Simulation summary

* SiO2(101) surface (α-cristobalite) bearing 4.9 OH/nm² as single silanols, reaction O-Sb(OEt)2* + Sb(SiMe3)3 → O-Sb(OEt)(Sb(SiMe3)2)* + SiMe3(OEt) (ligand swap with a co-reactant; following O-H* + Sb(OEt)3 → O-Sb(OEt)2* + EtOH; the grafted Sb is bonded to one O of the surface), lateral cell area of 1.63 nm²: r2SCAN+rVV10 q_B(reacting O, TS) -1.34 e, q_B(reacting Si, TS) 2.76 e